Calculated properties

1. Al$_{3}$GaPAs$_{2}$Sb (P1): SCAN hole conductivity effective mass (directional harmonic mean) 0.233 mₑ
2. Ta$_{4}$RhCo (101) (P4/mcc), slab thickness = 5.8 Å: DFT (PBEsol) surface energy 2.91 J m⁻²
3. 1T-vanadium disulfide, Sn-for-vanadium substitution (Sn$_\text{V}$), 1 out of 9: HSE06+D3(BJ) near-Fermi-level density of states (DOS, window half-width ≈ 0.4 eV) 0.123 states/eV per atom, spin polarization near E$_{F}$ 80.81 %, maximum site-projected spin moment 1.793 μB
4. scrutinyite-type tin dioxide, W-for-Sn substitution (W$_\text{Sn}$), 1 out of 8: DFT (r2SCAN) total magnetization of the cell 1.969 μB
5. Ta$_{2}$WMoC$_{4}$ (P3m1), neutral C vacancy (V$_\text{C}$) (next to 3 Mo and 3 Ta), 32-atom simulation cell, with respect to the elemental phases: DFT (PBEsol) energy of formation 1.50 eV
6. Mg3Cd3La8Ge2 (I4/mmm): PET-OMAD-S (machine-learned potential) polycrystalline shear wave velocity 1.424 km s⁻¹, Debye temperature from elastic constants 157.2 K
7. Zr$_{6}$Zn$_{5}$In (001) (Immm), slab thickness = 19.6 Å: DFT (PBEsol) E$_{vac}$ − E$_{F}$ 3.89 eV
8. yttrium bromide, two-dimensional crystal: HSEsol valence band maximum below the vacuum level 8.43 eV
9. Cd$_{2}$Sn$_{2}$P$_{3}$As (C2): DFT (r2SCAN) crystal density 4.990 g/cc, avg. NN distance r$_{NN}$ 2.548 Å, lattice parameter a 13.13 Å, lattice parameter b 5.971 Å, c lattice constant 6.000 Å, conventional-cell β 117.0 °
10. Mg$_{2}$NiBr$_{6}$ (C2/m), Cl-for-Br substitution (Cl$_\text{Br}$) (next to 2 Mg and 1 Ni), 1 out of 18: hybrid DFT (HSE06) (remark: doubtful) calculated widest gap in the density of states around E$_{F}$ 3.523 eV
11. La$_{3}$Sn$_{4}$Bi (I4/mcm), Sb-for-Bi substitution (Sb$_\text{Bi}$), 1 out of 4: PET-OMAD-S (machine-learned potential) energy of substitution -0.54 eV
12. Ti4SnPN2 (P-6m2): DFT (r2SCAN) lattice parameter a 3.137 Å, c lattice constant 12.44 Å, crystal density 5.782 g/cc, avg. NN distance r$_{NN}$ 2.264 Å, minimum atomic pair distance r$_{min}$ 2.102 Å
13. ordered W$_{0.625}$Mo$_{0.375}$ (R32): hybrid DFT (HSE06) calculated band gap 0.00 eV
14. TeAsI (P2$_{1}$/m), two-dimensional crystal, 1-layer slab: GW (G0W0@r2SCAN) calculated band gap 2.10 eV
15. MgFeCr4O8 (Imm2), neutral Cr vacancy (site 2 of 2), 28-atom cell, from the pure elements: hybrid DFT (HSE06) (remark: doubtful: it includes the strain energy of another functional's geometry) energy of formation 6.04 eV
16. TiMn$_{7}$In (Imm2): vdW-DF-cx (remark: doubtful: it includes the strain energy of another functional's geometry) formation energy per atom 0.08 eV atom⁻¹